zinc blende silicon carbide, Mn_Si, 3C polytype, charge +1, spin 1, about Td symmetry, nucleus: Si with 4 C at 1.88 to 1.91 Å, 3.1 Å from the atom with the most spin, mean of 12 alike / DFT-HSE06 (remark: may be spin-contaminated) / net spin on the atom (in its Voronoi cell) 0.009 electrons / net s spin on the atom (in its PAW sphere) 0.003 electrons / net p spin on the atom (in its PAW sphere) 0.006 electrons / net d spin on the atom (in its PAW sphere) -0.002 electrons
baddeleyite-type hafnium oxide, nearest-neighbor Sr_Hf–N_O pair, charge +2, spin 1/2, on the O site with 3 Hf at a mean 2.08 Å, about C1 symmetry, nucleus: Hf with 7 O at 2.05 to 2.25 Å and 1 N at 2.91 Å, 2.91 Å from the atom with the most spin / DFT-HSE06 / net spin on the atom (in its Voronoi cell) 0.006 electrons / net s spin on the atom (in its PAW sphere) 0.001 electrons / net p spin on the atom (in its PAW sphere) 0.001 electrons / net d spin on the atom (in its PAW sphere) 0.004 electrons